Formula; Symmetry; System; Theory; Remark; Result
bare Cu(111); -; C atom (bonded to 2 H and 2 C) of intact adsorbed (3-aminopropyl)triethoxysilane, coverage 0.67 per nm²; RPBE ΔSCF on r2SCAN+rVV10 geometries; not checked against measurements; core-level C 1s binding-energy shift (relative to C bonded to 2 H and 2 C in gaseous APTES, after adding the adsorbate-free surface's work function) -0.58 eV
amorphous gallium zinc oxide with an atomic Ga:Zn ratio of 1:5; -; O atom (neighbours Zn at 1.91 Å (which has 4 O), Zn at 1.95 Å (4 O), Zn at 1.99 Å (4 O), Zn at 2.05 Å (4 O)), melt-quench model no. 7, without defects, 1 eV smearing, energy calibration from the experimental ZnO peak position; LAK with a full core hole on r2SCAN geometries; "such values missed their lab check; a learned potential made the glass"; "O K-edge absorption onset at a cross section of 0.25 Mb 532.11 eV; spectral centroid Ec of the oxygen K-edge absorption in the range 528 to 548 eV 538.50 eV; O K-edge XAS peak position (1st of 3 peaks) 534.3 eV; O K-edge absorption peak energy (2nd of 3 peaks) 536.6 eV; energy position of peak 3 of 3 in the O K-edge absorption spectrum 545.7 eV"
HfO2; Pca21; C on O's site, on the O site with 4 Hf neighbours at a mean 2.18 Å, net spin 0 μB at charge +6 and 1 μB at charge +5, in a metastable form at charge +6; DFT-r2SCAN; "it has rearranged away from the named sites; one charge is never the lowest (negative U); an unsure charge correction; other motions may carry the capture; the carrier changes its orbital on the way; a lower structure may be missing; such barriers missed their lab check, and real ones can be far lower"; Marcus barrier for electron capture in charge state +6 0.48 eV
gaseous ZnEt(vinyl); -; name: ethyl(vinyl)zinc; G0W0@ωB97X-D3(BJ)//ωB97X-D3(BJ); not checked against measurements; "electron binding energy of occupied level 2, numbered downward from the highest with degenerate levels taken together 9.9 eV; electron binding energy of occupied level 3, numbered downward from the highest with degenerate levels taken together 11.0 eV; electron binding energy of occupied level 4, numbered downward from the highest with degenerate levels taken together 12.3 eV; electron binding energy of occupied level 5, numbered downward from the highest with degenerate levels taken together 12.7 eV; electron binding energy of occupied level 6, numbered downward from the highest with degenerate levels taken together 13.6 eV; electron binding energy of occupied level 7, numbered downward from the highest with degenerate levels taken together 14.3 eV"
clean Ta(110); -; ordered monolayer of the carboxylic acid C19H38O2 (R-COOH → RCOO* + ½ H2, R = octadecyl), areal density 3.72 nm⁻², 2-molecule supercell; optB88-vdW on rev-vdW-DF2 geometries; "not checked against measurements; a carboxylate has bent over, and binds through its carbon too"; SAM formation energy per molecule vs the unfunctionalized surface and gas-phase precursor (negative if exothermic) -5.62 eV
borosilicate glass with four B to 15 Si (modelled as Si30B8O72); -; reaction B-O + H2 → B-H + H-O of one molecule with one B-O bond, lowest found in a search over such bonds; r2SCAN on r2SCAN+rVV10 geometries; "the same calculation in r2SCAN+rVV10 missed its lab check on reaction energies; the glass is a bond-switching model"; ΔrE relative to the infinitely separated molecule and glass, negative if exoergic 0.44 eV
zinc blende ZnS; No. 216; nearest-neighbor Va(S)–H(i) pair, charge +1, atom: Zn with 1 H at 1.79 Å and 3 S at 2.33 to 2.39 Å, 1.8 Å from the defect; PBEsol ΔSCF on r2SCAN geometries; such values missed their lab check, which had only other elements; Zn 2p core-level shift (CLS) referenced to the ideal bulk crystal 0.52 eV
ZnO, layered hexagonal, buckling suppressed by constraint, Si dopant on 4.17% and compensating V_cation on 4.17% of cation sites; -; no applied stress, one SQS realization with cell contents Zn44Si2O48; DFT-r2SCAN; not checked against measurements; "unit-cell edge length a 3.401 Å; unit-cell dimension along the c axis 4.458 Å"
rutile SnO2; P42/mnm; Ga on Sn's site next to a vacancy of O, charge +2, spin 1/2, about Cs symmetry, nucleus: Ga with 5 O at 1.84 to 2.19 Å, part of the defect, 2.19 Å from the atom with the most spin; r2SCAN on HSE06 geometries; -; "CQ(⁶⁹Ga) 36.0 MHz; Voronoi spin population of the atom -0.009 electrons"
gaseous NH3; -; name: ammonia; binary-encounter-Bethe (BEB) theory on G0W0 levels//ωB97X-D3(BJ); not checked against measurements; "total EI cross section (12 eV) 0.103 Å²; total EI cross section (15 eV) 0.378 Å²; total EI cross section (20 eV) 0.989 Å²; total EI cross section (30 eV) 2.01 Å²; total EI cross section (50 eV) 2.94 Å²; total EI cross section (70 eV) 3.18 Å²"
the reaction cyclo[CCHCHCHCHCH]* → cyclo[CCCHCHCHCH]* + H* on Si/Ti-terminated C54-TiSi2(131) (axes a < b < c); -; -; optB88-vdW//rev-vdW-DF2; the same calculation in rev-vdW-DF2 missed its lab check; Ea from the adsorbed reactant 0.95 eV
1,3-CHD* on Mo(110) precovered with 10.7 CO nm⁻²; -; 1.12 nm² cell, chd: 1,3-cyclohexadiene; RPBE//rev-vdW-DF2; "the same calculation in rev-vdW-DF2 missed its lab check on clean surfaces; it binds differently on the clean surface"; adsorption energy penalty vs. the clean surface (positive = weaker binding) 1.07 eV
melt-quenched amorphous InGaZnO4 (quench rate 3 K/ps); -; "Ga atom (with a share of the trapped electrons; neighbours O at 1.86, 1.87 and 1.91 Å; nearest metal In at 2.64 Å; 2.58 Å from the defect) at an O vacancy holding one H (charge -1; as H on metal; the missing O was bonded to 1 In, 1 Ga and 1 Zn; nearest metals Zn at 1.7 Å, In at 2.0 Å, Ga at 2.6 Å, Ga at 3.4 Å and Ga at 3.6 Å)"; r2SCAN ΔSCF; "not checked against measurements; a learned potential made the glass; metals trap two of the electrons, and in HSE06 such forms are almost never as stable as charge +1; without the cell's charged background, about 0.2 eV higher per unit of positive charge"; ΔBE(Ga 2p) relative to the Ga mean in the defect-free film -0.37 eV
4H-carborundum; No. 186; complex formed by a C antisite on the Si site and Si-site vanadium, polytype 4H, defect charge -1, local symmetry C1; RPBE at r2SCAN's lattice; the defect has a further local mode, which wasn't calculated; mean separation of the defect's carbon atom from 2 neighbouring carbon atoms in a cell of 96 lattice sites sampled at one k-point 1.630 Å
SiCl4* → SiCl3* + Cl* step on Co/Si-terminated CoSi(100) carrying 1.3 preadsorbed N,N'-diisopropylacetamidinate (iPr-amd) ligands per nm²; -; 1.56 nm² cell, iPr-amd: N,N'-diisopropylacetamidinate; rev-vdW-DF2; "this method missed its lab check on clean surfaces' barriers; DFT didn't follow the whole path"; Ea from the adsorbed reactant 0.48 eV
interstitial O near the interface of HfO2/SiO2 on Si(110); -; 0.7 Å into the amorphous SiO2 from interface 1, the upper (110) face of Si against SiO2, bonded to 2 Si at charge 0, bonded to 2 Si at charge -2; DFT-r2SCAN; "one site in one model; one charge is only metastable; its rebonding leaves an atom further out short of a bond; the defect moves or rebonds away from this site; its depth differs with its charge; the same calculation in HSE06 missed its lab check"; "0/-1 CTL with respect to the VBM of Si 3.66 eV; 0/-2 CTL with respect to the VBM of Si 2.26 eV"
a-InGaZnO (In:Ga:Zn = 2:1:3); -; "Zn atom (bonded to 5 O; 3.80 Å from the defect) at an O vacancy holding one H (charge -1; as H on metal; the missing O was bonded to 2 In and 2 Zn; nearest metals Zn at 1.5 Å, In at 1.7 Å, Zn at 2.1 Å, In at 2.5 Å and In at 3.5 Å)"; LAK on r2SCAN geometries; "such values missed their lab check; a learned potential made the glass; it may ionize in a larger cell; metals trap two of the electrons, and in HSE06 such forms are almost never as stable as charge +1"; ⁶⁷Zn NMR quadrupolar coupling parameter C_Q -21.2 MHz
wet-etch step in which aqueous H2PO4⁻ breaks the Zr-O bond of the ZrO2 cluster model Zr(OH)3-OZr(OH)3; -; 1 M etchant, 3 more waters treated explicitly, bond from the metal to the incoming group forms first; ωB97M-V/C-PCM//B3LYP-D4; "this method missed its lab check; in ωB97M-V/SMD it lies below a neighboring minimum, so is no barrier from that side; includes the metal's uptake of water; the metal may hold too few waters; forms with a further bridge, which can be much lower, were left out"; Gibbs free energy change from the isolated reactants to the second transition state (hydrogen transfer) at 25 °C -131.0 kJ/mol
Si(100)-(2×1), with one OH and one H on each dimer, and every OH on the same side of the row; -; band of the antisymmetric Mo-O stretch of O bonded to Mo (one mode per cell) at the reacting site before the step O-H* + O-MoO2Cl* → (O)2MoO2* + HCl (earlier: MoO2Cl2 binds at O-H and loses Cl as HCl), 1.2 nm² cell; rev-vdW-DF2; -; band position (harmonic approximation) 930 cm^-1
clean Ru(0001); -; "band of the C-C stretch of CH3 bonded to C (mixed with the rock of CH3 bonded to C; the higher in wavenumber of 2 such; one mode per cell) at the reacting site after the step AlMe2(OiPr) → AlMe(OiPr)* + Me*, cell covering 1.0 square nanometres"; DFT-PBEsol; the product may have lower forms; average length of the stretching bonds 1.514 Å
amorphous indium gallium oxide with an atomic In:Ga ratio of 1:2; -; "In atom (bonded to 6 O; 2.46 Å from the defect) (the lower in coupling of 2 such) at interstitial H (charge +1; as a hydroxyl; nearest metals In at 2.5 Å, In at 2.5 Å, In at 2.7 Å, Ga at 2.7 Å and Ga at 2.7 Å)"; DFT-r2SCAN; "such values missed their lab check, which had only other elements; a learned potential made the glass; the sign means little, as η is near 1"; "C_Q(¹¹⁵In) -196 MHz; quadrupole asymmetry parameter η 0.93"
reaction Cu(hfac)(cod)* → Cu(hfac)* + cod* on Al-terminated θ-CuAl2(001) precovered with 3.8 C2H5 per nm²; -; 1.83 nm² cell, cod: 1,5-cyclooctadiene, hfac: hexafluoroacetylacetonate; harmonic transition-state theory on optB88-vdW//rev-vdW-DF2; "the same calculation in rev-vdW-DF2 missed its lab check on clean surfaces' barriers; the layer rearranges into a higher form than its reference, and a lower one may exist; an adsorbed state may be short-lived; it may split as it lands; the surface itself rearranges; may be too fast, as any rise to the separated fragments isn't counted; further bonds break past the saddle"; "log10 kf(200 °C) in s⁻¹ 9.9; log10 kf(300 °C) in s⁻¹ 10.6; log10 kf(400 °C) in s⁻¹ 11.1"
splitting of surface-bound MoCl5 into adsorbed MoCl4 and one chlorine adatom on the silicon-terminated (112) face of tetragonal MoSi2 precovered with 5.6 iodine atoms per square nanometer; -; 1.24 nm² of surface per periodic cell; RPBE//rev-vdW-DF2; "the surface itself rearranges; the layer rearranges into a higher form than its reference, and a lower one may exist; the search may have missed a lower arrangement of the layer; it binds differently on the clean surface; the top lies below the separated reactants or products"; difference in gas-referenced transition-state energy between the covered and clean surfaces (covered − clean) 2.87 eV
In-doped MgZnO2 (Pmc2₁) with 3.12% of the Mg sites replaced by In (6.6×10²⁰ cm⁻³); -; ordered alloy, periodic dopants in charge state q = 0, undoped lattice parameters from r2SCAN, w/o SOC; LAK on r2SCAN geometries; not checked against measurements; number of free electrons per dopant atom 1